Computed values

single interstitial Al atom in a-Ge₂As₃Se₅, Fermi level in the centre of the gap
functional: PBEsol on r2SCAN geometries
remark: not checked against measurements; a learned potential made the glass; the guest binds to a flaw of the glass in some cells
equilibrium charge state: 1 e

bixbyite indium(III) oxide, As substituting for O (As_O), net spin moment: 0 μB for charge +5, 1 μB for charge +4, metastable defect configuration for charge +5
functional: DD-r2SCAN
remark: it has rearranged away from the named sites; one charge is never the lowest (negative U); an unsure charge correction; such values missed their lab check
lattice relaxation energy in charge state +5, starting from the relaxed structure of charge state +4: 1.71 eV

amorphous InGaZnO4 of low density (5.53 g/cm³), O atom (neighbours Zn at 1.88 Å (which has 3 O), Ga at 1.90 Å (4 O), Zn at 1.99 Å (4 O), In at 2.21 Å (6 O)), defect-free, quenched sample 5, 1 eV broadening, energy scale calibrated to ZnO's measured peak
functional: r2SCAN with a full core hole
remark: not checked against measurements; a learned potential made the glass
X-ray absorption cross-section σ at O K-edge peak 1 of 4: 1.11 Mb
X-ray absorption cross-section σ at the 2nd of 4 O K-edge peaks: 1.19 Mb
O K-edge XANES peak cross-section (peak 3 of 4): 0.65 Mb
cross section at the 4th of 4 maxima in the O K-edge XANES: 0.36 Mb

CHOH(ads) on Ru(0001) at a preadsorbed 1,5-COD coverage of 1.3 nm⁻², 1.59 nm² cell, cod: 1,5-cyclooctadiene
functional: r2SCAN+rVV10//rev-vdW-DF2
remark: the same calculation in rev-vdW-DF2 missed its lab check on clean surfaces; an adsorbed state may be short-lived; the clean surface's cell may differ in width
ΔΔE_ads vs. clean surface (positive = weaker binding): 0.23 eV

tetragonal (P42/nmc) ZrO2 with S on 3.12% of the anion sites, stress-free, Zr32O62S2 cell
functional: LDA
remark: the same calculation in r2SCAN+rVV10 missed its lab check; the tetragonal cell is distorted, and is tetragonal only on average
relative energy with respect to the ferroelectric Pca2_1 phase: 31.9 meV per formula unit

clean (100) surface of MgO, ligand transfer O* + Hacnac → O-H* + acnac* (acnac = 4-iminopent-2-en-2-olate), which hands acnac to a top Mg atom (originally bonded to 5 O), cell area 1.41 nm²
functional: r2SCAN+rVV10
remark: not checked against measurements; the ligand ends on another atom
product energy with respect to the separated reactants: -0.88 eV

YF3(010), reaction Y* + 3 F* + 2 SiBr4(g) → Y vacancy + YFBr2(g) + 2 SiFBr3(g) at a top Y atom (originally bonded to 8 F), 1.66 nm² cell
functional: RPBE//r2SCAN+rVV10
remark: r2SCAN+rVV10 missed its lab check on which materials etch
overall energy of reaction per atom etched: 2.66 eV

baddeleyite-type hafnia, Ti–F defect pair (Ti_Hf–F_O), charge -1, spin 1, on the O site with 3 Hf at a mean 2.08 Å, about C1 symmetry, nucleus: O with 3 Hf at 2.09 to 2.18 Å and 1 Ti at 2.21 Å, 2.21 Å from the atom with the most spin
functional: r2SCAN on HSE06 geometries
oxygen-17 quadrupole coupling constant (QCC): -0.73 MHz
spin-up minus spin-down electron count in the atom's Voronoi cell: 0.035 electrons